First-principles data

At the r²SCAN level, migration of the Zr$_{\mathrm{In}}$–V$_{\mathrm{In}}$ pair in zinc-blende InP (space group #216) (path: the lowest for long-range travel, charge -2) (remark: this method missed its lab check) shows a migration volume (positive if pressure raises the barrier) of 1.1 Å³, a slope of the migration barrier with tensile biaxial strain in the (001) plane (minimum over orientations) of -56 meV/%, a slope of the migration barrier with tensile biaxial strain in the (001) plane (maximum over orientations) of 66 meV/%, a slope of the migration barrier with tensile strain under uniaxial stress along [110] (minimum over orientations) of -34 meV/% and a slope of the migration barrier with tensile strain under uniaxial stress along [110] (maximum over orientations) of 54 meV/%.